## Ta<sub>2</sub>NbWC<sub>3</sub> in R3m
SCAN+rVV10 results
electronic DOS in a window of about ±0.4 eV centered on the Fermi energy: 0.353 states/eV per atom

## Zr<sub>2</sub>IrPtCu<sub>2</sub>Al<sub>2</sub> in P-4m2
vdW-DF-C09 results
electronic DOS in a window of about ±0.4 eV centered on the Fermi energy: 0.496 states/eV per atom

## LaPd<sub>5</sub>P in P4/mmm, As<sub>P</sub>, 1 of 4 replaced
vdW-DF3-opt1 results
electronic DOS in a window of about ±0.4 eV centered on the Fermi energy: 0.370 states/eV per atom

## ZrTiPd in P4/nmm
TASK results
electronic DOS in a window of about ±0.4 eV centered on the Fermi energy: 0.686 states/eV per atom

## Cu<sub>2</sub>I<sub>3</sub> in Cc, Hg<sub>Cu</sub> (site 2 of 2), 1 of 12 replaced
DFT-PBEsol results
electronic DOS in a window of about ±0.4 eV centered on the Fermi energy: 0.720 states/eV per atom

## Cr<sub>4</sub>AgZnS<sub>8</sub> in F-43m, vanadium dopant on a Cr site, doped with 25% vanadium
DFT (LDA) results
electronic DOS in a window of about ±0.4 eV centered on the Fermi energy: 0.447 states/eV per atom
spin polarisation near the Fermi level: 77.54 %
total spin magnetic moment of the cell: 9.9 μB
highest spin magnetic moment among all atomic sites: 2.571 μB

## BaVNiAsP in C222<sub>1</sub>
optB88-vdW results
electronic DOS in a window of about ±0.4 eV centered on the Fermi energy: 0.533 states/eV per atom
spin polarisation near the Fermi level: 38.97 %
highest spin magnetic moment among all atomic sites: 1.110 μB

## fluorite-type purple plague, Cd<sub>Au</sub>, 1 of 8 replaced
vdW-DF-C09 results
electronic DOS in a window of about ±0.4 eV centered on the Fermi energy: 0.275 states/eV per atom

## Zn<sub>3</sub>Al<sub>2</sub>Sn<sub>3</sub>N<sub>8</sub> in Pm
r²SCAN+SOC results
electronic DOS in a window of about ±0.4 eV centered on the Fermi energy: 0.101 states/eV per atom

## YbRu<sub>2</sub>P<sub>2</sub> in I4/mmm
HSE12 results
electronic DOS in a window of about ±0.4 eV centered on the Fermi energy: 0.232 states/eV per atom

## Nb<sub>3</sub>WV<sub>2</sub>C<sub>6</sub> in Pm, neutral Va<sub>Nb</sub> (site 3 of 3), 24-atom simulation cell
DFT-HSE06 results
electronic DOS in a window of about ±0.4 eV centered on the Fermi energy: 0.273 states/eV per atom

## BaAuZnIn in R3m, Hg<sub>In</sub>, 1 of 8 replaced
HSE03 results
electronic DOS in a window of about ±0.4 eV centered on the Fermi energy: 0.576 states/eV per atom